compound & symmetry & functional & result & measured \\
\hline
C16H10BrNO4 & P-1, No. 2 & r2SCAN+rVV10 & hole mass (at 11° from a) 11 m_e; hole mass (at 12° from the normal to the ab plane) 22 m_e & - \\
BaCaAl4O8 & P-31m, No. 162 & DFT (r2SCAN) & hole mass (in the ab plane) 3.6 m_e; hole mass (along c) 7.7 m_e & - \\
CsMgRhCl6 & P312, No. 149 & r2SCAN+rVV10 & hole mass (in the ab plane) 11 m_e; hole mass (along c) 20 m_e & - \\
low-temperature monoclinic BiPO4 & - & DFT (r2SCAN) & hole mass (at 6° from c) 1.4 m_e; hole mass (along b) 3.7 m_e; hole mass (at 6° from the normal to the bc plane) 4.9 m_e & - \\
ZnReF6 & R-3, No. 148 & DFT (r2SCAN) & hole mass (along c) 19 m_e & - \\
Li2NiBr4 & Cmmm & r2SCAN+U & hole mass (along c) 0.51 m_e; hole mass (along a) 10 m_e; hole mass (along b) 33 m_e & - \\
CaAuP & Pnma, No. 62 & DFT (r2SCAN) & hole mass (along a) 0.39 m_e; hole mass (along b) 1.0 m_e; hole mass (along c) 4.9 m_e & - \\
KV(CO3)2 & P-1, No. 2 & r2SCAN+U & hole mass (at 3° from [1−10]) 10 m_e; hole mass (at 4° from [110]) 27 m_e & - \\
CaZr2F10 & C2/c & DFT (r2SCAN) & hole mass (at 6° from [10−1]) 13 m_e; hole mass (along b) 28 m_e & - \\
SiC & P3m1, No. 156 & DFT (r2SCAN) & hole mass (in the ab plane) 0.78 m_e; hole mass (along c) 1.6 m_e & SiC (4H, P63mc): hole mass = 0.66 m_e (in the basal plane, uppermost valence band, optically detected cyclotron resonance); SiC (6H, P63mc): hole mass = 1.85 m_e (along c, 298 K) \\
AlMoO4 & Cmmm & r2SCAN+U & hole mass (along c) 0.93 m_e; hole mass (along b) 6.2 m_e; hole mass (along a) 10 m_e & - \\
Dy2MoO6 & C2/c, No. 15 & DFT (r2SCAN) & hole mass (along c) 0.78 m_e & - \\
Mg(NO3)2 & Pca21, No. 29 & DFT (r2SCAN) & hole mass (along c) 41 m_e; hole mass (along a) 46 m_e & - \\
FrRb4Br5 & Immm & r2SCAN+rVV10 & hole mass (along b) 0.42 m_e; hole mass (along a) 42 m_e & - \\
Pb(SCN)Cl & Pnma, No. 62 & DFT (r2SCAN) & hole mass (along c) 0.97 m_e; hole mass (along a) 2.3 m_e; hole mass (along b) 2.8 m_e & - \\
K2PbCl4F2 & C2/m, No. 12 & r2SCAN+rVV10 & hole mass (along b) 0.67 m_e; hole mass (at 4° from c) 2.7 m_e; hole mass (at 4° from the normal to the bc plane) 17 m_e & - \\
RbCdGaF6 & Imma, No. 74 & DFT (r2SCAN) & hole mass (along a) 1.4 m_e; hole mass (along b) 38 m_e; hole mass (along c) 38 m_e & - \\
CsHoBeS3 & Cmcm, No. 63 & r2SCAN+rVV10 & hole mass (along a) 0.34 m_e; hole mass (along c) 4.2 m_e; hole mass (along b) 8.6 m_e & - \\
NaCuNpTe3 & Cmcm, No. 63 & r2SCAN+rVV10 & hole mass (along a) 0.71 m_e; hole mass (along c) 2.9 m_e; hole mass (along b) 8.9 m_e & - \\
Sn2(SO4)3 & P-1 & DFT (r2SCAN) & hole mass (at 18° from the normal to the ab plane) 1.1 m_e; hole mass (at 19° from a) 3.6 m_e & - \\
Rb2KF3 & Immm, No. 71 & DFT (r2SCAN) & hole mass (along b) 1.6 m_e; hole mass (along a) 23 m_e; hole mass (along c) 33 m_e & - \\
RbKGeS3 & C2/m, No. 12 & r2SCAN+rVV10 & hole mass (along b) 1.8 m_e; hole mass (at 11° from the normal to the ab plane) 3.2 m_e; hole mass (at 11° from a) 10 m_e & - \\
Pb2GdTaO6 & C2/m, No. 12 & DFT (r2SCAN) & hole mass (along b) 0.85 m_e; hole mass (at 8° from c) 0.92 m_e; hole mass (at 8° from the normal to the bc plane) 1.0 m_e & - \\
BaAg2SnSeS3 & P1, No. 1 & r2SCAN+rVV10 & hole mass (at 22° from the normal to the ab plane) 0.34 m_e; hole mass (at 22° from [1−10]) 0.40 m_e; hole mass (at 6° from [110]) 0.81 m_e & - \\